First-principles data

With r2SCAN+rVV10//rev-vdW-DF2, we obtain for the reaction RuCl4(g) + 2/3 B2H6(g) → Ru(s) + 4/3 BCl3(g) + 2 H2(g) (remark: this method missed its lab check, putting depositions too far uphill) a ΔE_el for the reaction of -3.63 eV, a reaction Gibbs energy at 200 °C with all gaseous species at partial pressures of 1 bar of -4.67 eV, a reaction Gibbs energy at 300 °C with all gaseous species at partial pressures of 1 bar of -4.83 eV and a reaction Gibbs energy at 400 °C with all gaseous species at partial pressures of 1 bar of -5.00 eV.
Calculations on an O vacancy in amorphous In-Zn oxide (In:Zn = 1:2) (156-atom sample no. 5) with HSE06 + transition-state theory with r2SCAN prefactors (remark: a learned potential made the glass; not checked against measurements; the highest saddle's energy is only estimated) yield a log10 of the defect diffusion coefficient in cm²/s at 100 °C, with the Fermi level at the CBM and trapping at charge 0 of -15.6, a log10 of the defect diffusion coefficient in cm²/s at 200 °C, with the Fermi level at the CBM and trapping at charge 0 of -12.6, a log10 of the defect diffusion coefficient in cm²/s at 300 °C, with the Fermi level at the CBM and trapping at charge 0 of -10.7 and a log10 of the defect diffusion coefficient in cm²/s at 400 °C, with the Fermi level at the CBM and trapping at charge 0 of -9.3.
With B3LYP-D4/C-PCM with no outer waters, we obtain for C6H5O2⁻ in water (singlet, protonated at phenolic O; ligand, in any protonation state: catecholate) a r(O–H) for the most positive H of 0.982 Å and a ZPVE of 251.1 kJ/mol.
Calculations on an added Pb atom in a-SiO2 (q = +1, ensemble mean over amorphous models, lowest-energy site in each) with r²SCAN (remark: a learned potential made the glass) yield a QTAIM charge of Pb of 0.88 e and a total spin magnetic moment of 1 μ_B.